DFT results

compound	system	theory	remark	core-level Zn 2p binding-energy shift (relative to its element's mean in the defect-free film) [eV]
a-InGaZnO<sub>4</sub> obtained at a quenching rate of 3 K ps⁻¹	Zn atom (neighbours O at 1.99, 1.99 and 2.02 Å; H at 1.73 Å; nearest metal Ga at 3.08 Å; 1.73 Å from the defect) at interstitial H (charge -1; as H on metal; nearest metals Zn at 1.7 Å, Ga at 1.8 Å, Ga at 3.0 Å, Zn at 3.3 Å and Ga at 3.3 Å)	HSE06 ΔSCF on r2SCAN geometries	not checked against measurements; a learned potential made the glass; usually not the lowest form at this charge; includes a lasting rearrangement of the glass; without the cell's charged background, about 0.2 eV higher per unit of positive charge	-0.24